Computed values

With HISS + transition-state theory with a kT/h prefactor, we obtain for a Si dangling bond (backed by two Si and one O) near the interface of SiO2 on Si(001) (model 3) (0.7 Å into the Si from interface 2, total charge +1, reaction: Si-H + H on an anion → bare Si + H2) (remark: one path at one site in one model; the H2 is bound to the site; the same calculation in HSE06 missed its lab check) a log10 of the forward rate constant (s⁻¹) from the ZPE-corrected barrier at 125 °C of 10.8 and a log10 of the forward rate constant (s⁻¹) from the ZPE-corrected barrier at 400 °C of 11.9.
Calculations on a Si dangling bond (backed by two Si and one Ge, a model of the Pb1 centre) near the interface of SiO2 on Si0.75Ge0.25(001) strained to Si (1.0 Å into the Si0.75Ge0.25 from interface 1, total charge 0, reaction: Si-H + H′2 → Si-H′ + HH′) with r²SCAN + transition-state theory with a kT/h prefactor (remark: one path at one site in one model; the same calculation in HSE06 missed its lab check) yield a log10 of the forward rate constant (s⁻¹) from the ZPE-corrected barrier at 125 °C of -18.9, a log10 of the forward rate constant (s⁻¹) from the ZPE-corrected barrier at 400 °C of -5.7, a common logarithm of the zero-point-corrected back-reaction rate in s⁻¹ at 125 °C of -21.3 and a common logarithm of the zero-point-corrected back-reaction rate in s⁻¹ at 400 °C of -7.1.
Calculations on a near-interface Si dangling bond with three O neighbours in SiO2 on the polar 4H-SiC surfaces (4.6 Å into the amorphous SiO2 from interface 1, the Si face, (0001), of 4H-SiC against SiO2, total charge 0, reaction: Si-H + HCl → Si-Cl + H2) with RPBE + transition-state theory with a kT/h prefactor (remark: one path at one site in one model; not checked against measurements) yield a log10 of the forward rate constant (s⁻¹) from the ZPE-corrected barrier at 125 °C of -3.2 and a log10 of the forward rate constant (s⁻¹) from the ZPE-corrected barrier at 400 °C of 3.6.
With HSE06 + transition-state theory with a kT/h prefactor, we obtain for host-network oxygen near the interface of a-InGaZnO4 covered by a-SiO2 (model 2) (4.2 Å into the amorphous InGaZnO4 from interface 1, total charge +1, reaction: O-H → H on another O, sought towards the channel's middle) (remark: one path at one site in one model; an end point may not be fully relaxed; more than one step, with one saddle converged; not checked against measurements) a log10 of the forward rate constant (s⁻¹) from the ZPE-corrected barrier at 125 °C of 10.0, a log10 of the forward rate constant (s⁻¹) from the ZPE-corrected barrier at 400 °C of 11.4, a common logarithm of the zero-point-corrected back-reaction rate in s⁻¹ at 125 °C of 0.3 and a common logarithm of the zero-point-corrected back-reaction rate in s⁻¹ at 400 °C of 5.7.
Calculations on a vacant oxygen site near the boundary between the Al2O3 overlayer and gallium-terminated GaAs(001) (0.1 Å into the amorphous Al2O3 from interface 1, the upper cation-terminated (001) face of GaAs against Al2O3, total charge 0, reaction: the O vacancy + H2 → 2 H on its cations) with r²SCAN+rVV10 + transition-state theory with a kT/h prefactor (remark: one path at one site in one model; not checked against measurements) yield a log10 of the forward rate constant (s⁻¹) from the ZPE-corrected barrier at 125 °C of 9.6, a log10 of the forward rate constant (s⁻¹) from the ZPE-corrected barrier at 400 °C of 11.2, a common logarithm of the zero-point-corrected back-reaction rate in s⁻¹ at 125 °C of -4.3 and a common logarithm of the zero-point-corrected back-reaction rate in s⁻¹ at 400 °C of 3.0.
Calculations on Si dangling bond with two Si and one O back bonds near the interface of Si(001) with a HfO2/SiO2 stack (0.5 Å into the Si from interface 4, the lower (001) face of Si against SiO2, total charge 0, reaction: Si-H + H2O → Si-OH + H2) with r²SCAN + transition-state theory with a kT/h prefactor (remark: one path at one site in one model; more than one step, with one saddle converged; not checked against measurements) yield a log10 of the forward rate constant (s⁻¹) from the ZPE-corrected barrier at 125 °C of -15.7 and a log10 of the forward rate constant (s⁻¹) from the ZPE-corrected barrier at 400 °C of -3.8.
Calculations on an unsaturated bond on a Si atom bonded to three other Si atoms, close to the interface of HfO2 on Si(001) (0.6 Å into the Si from interface 1, the upper (001) face of Si against HfO2, total charge 0, reaction: Si• + H2O → Si-OH + H) with r²SCAN + transition-state theory with a kT/h prefactor (remark: one path at one site in one model; the released atom ends up bonded, not free; an end point may not be fully relaxed; more than one step, with one saddle converged; not checked against measurements) yield a log10 of the forward rate constant (s⁻¹) from the ZPE-corrected barrier at 125 °C of -2.9, a log10 of the forward rate constant (s⁻¹) from the ZPE-corrected barrier at 400 °C of 3.8, a common logarithm of the zero-point-corrected back-reaction rate in s⁻¹ at 125 °C of -1.2 and a common logarithm of the zero-point-corrected back-reaction rate in s⁻¹ at 400 °C of 4.8.
With r²SCAN+rVV10 + transition-state theory with a kT/h prefactor, we obtain for a dangling bond on an N atom bonded to three Ga, near Si3N4/polar-GaN interfaces (1.0 Å into the GaN from interface 2, the N face, (000-1), of GaN against Si3N4, total charge 0, reaction: among the atoms of N• + H2, a step that breaks N-Si and forms N-H and Si-N) (remark: one path at one site in one model; a more direct path may be much lower; not checked against measurements) a log10 of the forward rate constant (s⁻¹) from the ZPE-corrected barrier at 125 °C of -0.8 and a log10 of the forward rate constant (s⁻¹) from the ZPE-corrected barrier at 400 °C of 5.0.
Calculations on a Ga dangling bond back-bonded to three N atoms near the Al2O3/Al0.25Ga0.75N(0001) interface (0.9 Å into the Al0.25Ga0.75N from interface 1, the Ga face, (0001), of Al0.25Ga0.75N against Al2O3, total charge 0, reaction: Ga• + H2 → Ga-H + H) with r²SCAN+rVV10 + transition-state theory with a kT/h prefactor (remark: one path at one site in one model; not checked against measurements) yield a log10 of the forward rate constant (s⁻¹) from the ZPE-corrected barrier at 125 °C of 7.0 and a log10 of the forward rate constant (s⁻¹) from the ZPE-corrected barrier at 400 °C of 9.7.
With HISS + transition-state theory with a kT/h prefactor, we obtain for an N vacancy near the interface of Si3N4 on the polar faces of Al0.25Ga0.75N (1.2 Å into the amorphous Si3N4 from interface 1, the metal face, (0001), of Al0.25Ga0.75N against Si3N4, total charge +2, reaction: H in the N vacancy → the vacancy + H on a nearby anion) (remark: one path at one site in one model; a higher saddle may be missing; more than one step, with one saddle converged; not checked against measurements) a log10 of the forward rate constant (s⁻¹) from the ZPE-corrected barrier at 125 °C of -21.2 and a log10 of the forward rate constant (s⁻¹) from the ZPE-corrected barrier at 400 °C of -7.1.
With r²SCAN + transition-state theory with a kT/h prefactor, we obtain for a Si dangling bond with two Ge back bonds and one Si back bond near the interface between a HfO2/SiO2 stack and Si0.75Ge0.25(001) strained to the Si lattice constant (0.6 Å into the Si0.75Ge0.25 from interface 4, the lower (001) face of Si0.75Ge0.25 against SiO2, total charge 0, reaction: Si• + HCl → Si-Cl + H) (remark: one path at one site in one model; a route with other bond changes is lower; the released atom ends up bonded, not free; not checked against measurements) a log10 of the forward rate constant (s⁻¹) from the ZPE-corrected barrier at 125 °C of 9.7, a log10 of the forward rate constant (s⁻¹) from the ZPE-corrected barrier at 400 °C of 11.2, a common logarithm of the zero-point-corrected back-reaction rate in s⁻¹ at 125 °C of 3.7 and a common logarithm of the zero-point-corrected back-reaction rate in s⁻¹ at 400 °C of 7.7.
With HISS + transition-state theory with a kT/h prefactor, we obtain for an unsaturated bond on a Ge atom bonded to three other Ge atoms, close to the interface of GeO2 on Ge(001) (1.5 Å into the Ge from interface 2, total charge 0, reaction: Ge• + H2 → Ge-H + H) (remark: one path at one site in one model; the released atom ends up bonded, not free; the reactants have a lower arrangement; not checked against measurements) a log10 of the forward rate constant (s⁻¹) from the ZPE-corrected barrier at 125 °C of 2.3 and a log10 of the forward rate constant (s⁻¹) from the ZPE-corrected barrier at 400 °C of 6.9.